DFT results

Q: What does LDA give for La3ScO6 in P3m1?
A: The volume is 14.4 Å³ per atom.

Task: estimate the HSE06@PBE result for Y₃TlZnP₄ in P4̄3m.
Answer: theoretical band gap 1.47 eV

Task: estimate the vdW-DF-C09 result for α-LiAlO₂ in R3̄m (under uniaxial strain of +0.8% in the [11̄00] direction).
Answer: energy relative to the unstrained cell 0.607 meV/atom and uniaxial stress, positive in tension 2.924 GPa

Task: estimate the PBEsol result for MoCrBi₄ in C2 (under uniaxial strain of +1% in the [001] direction).
Answer: lattice constant a 12.53 Å, lattice constant b 6.710 Å, lattice constant c 9.546 Å, density 10.73 g/cm³, mean distance to the nearest neighbour 2.792 Å and shortest distance from Mo to its first shell of neighbours 2.777 Å

Q: What does PBEsol give for ScAlN₂ in P4/mmm?
A: The shear modulus (Hill average) is 177.7 GPa, the Young's modulus (Hill average) is 422.7 GPa, the elastic constant C11 is 487.3 GPa, the elastic constant C12 is 65.05 GPa and the elastic constant C13 is 133.3 GPa.

Task: estimate the HSE06@PBE result for t-ZrO₂.
Answer: theoretical band gap 6.10 eV
Experiment gives it a band gap of 5.8 eV (tetragonal).

Q: What does CHGNet 0.3.0 (machine-learned potential) give for La₂SO₆ in C2/c ((010) in-plane biaxial strain of +1.6%)?
A: The volume is 14.1 Å³ per atom.

Q: What does PET-OMAD-S (machine-learned potential) give for TiSnS4 in I-4 (-3% uniaxial strain along [001])?
A: The energy relative to the unstrained cell is 0.956 meV/atom and the uniaxial stress, positive in tension is -0.400 GPa.

Q: What does PET-OMat-S (machine-learned potential) give for WSMoO₉ in P2/m?
A: The shear modulus (Hill average) is 118.7 GPa and the Young's modulus (Hill average) is 283.5 GPa.

Task: estimate the PBEsol result for RhCo in P6̄m2 ((112̄0) in-plane biaxial strain of +1%).
Answer: density of states at the Fermi level 1.122 states/eV per atom, mean Fermi velocity 3.636 10⁵ m/s, spin polarisation near the Fermi level -13.36 %, largest spin moment on one atom 1.937 μB, energy relative to the unstrained cell 3.546 meV/atom and mean in-plane stress, positive in tension 4.744 GPa

Task: estimate the MACE-MPA-0+D3(BJ) (machine-learned potential) result for AlBiO₃ in R3̄ ((0001) in-plane biaxial strain of -1.2%).
Answer: energy relative to the unstrained cell 2.381 meV/atom and mean in-plane stress, positive in tension -2.261 GPa

Task: estimate the PBEsol result for fcc Cu.
Answer: density of states within about 0.2 eV of the Fermi level 0.299 states/eV per atom, mean Fermi velocity 10.92 10⁵ m/s, shear modulus (Hill average) 58.32 GPa, Young's modulus (Hill average) 156.5 GPa, elastic constant C11 204.5 GPa and elastic constant C12 145.1 GPa
When it is measured, the shear modulus is 48.3 GPa (293 K, isotropic aggregate), the Young's modulus is 123 GPa (approximate value), the C11 is 169 GPa (fcc) and the C12 is 121 GPa (single crystal, 300 K).

Task: estimate the PBE result for LaY in P6̄m2 (at a pressure of 4 GPa).
Answer: density of states within about 0.2 eV of the Fermi level 1.622 states/eV per atom

Task: estimate the PBE result for MnFeNi₆ in P4/mmm (ε_biax = +2.4% in the (001) plane, all other strains zero).
Answer: mean distance to the nearest neighbour 2.537 Å, shortest distance from Ni to its first shell of neighbours 2.528 Å and longest distance from Ni to its first shell of neighbours 2.610 Å

Q: What does PET-OMAD-S (machine-learned potential) give for Ta3NbC4 in C2/m?
A: The energy of formation is -0.68 eV per atom.

Task: estimate the r2SCAN+D3(BJ) result for Mg₂GeO₄ in P3̄m1 (under uniaxial strain of +0.8% in the [112̄0] direction).
Answer: hole mass (harmonic mean over directions) 7.638 m_e